Calculated properties

NaTl2MoF6 (space group Fm-3m); r2SCAN+U; mean Bader basin volume (Na) 7.5 Å³; mean Bader basin volume (Tl) 27.2 Å³; mean Bader basin volume (Mo) 12.1 Å³; mean Bader basin volume (F) 14.3 Å³
K4(H3PO4)(HSO4)2(SO4) (space group P1); r²SCAN; mean Bader basin volume (K) 19.8 Å³; mean Bader basin volume (H) 1.3 Å³; mean Bader basin volume (P) 2.9 Å³; mean Bader basin volume (S) 3.6 Å³; mean Bader basin volume (O) 17.7 Å³
Ca3V2Si3O12 (space group P-1); r2SCAN+U shifted to the HSE06 gap; onset of direct absorption at 10 per μm 5.52 eV; direct absorption at 589 nm 0.00 per μm; efficiency of an ideal solar cell 0.5 μm thick by direct absorption 2.4 %
AuAlTe2 (space group Pccm); r2SCAN+rVV10; field gradient Vzz (Al) 0.22 ×10²¹ V/m²; field gradient's asymmetry (Al) 0.44; quadrupole coupling size (Al) 0.771 MHz; highest NQR line (Al) 0.223 MHz; field gradient Vzz (Te) 11.8 ×10²¹ V/m²; field gradient's asymmetry (Te) 0.88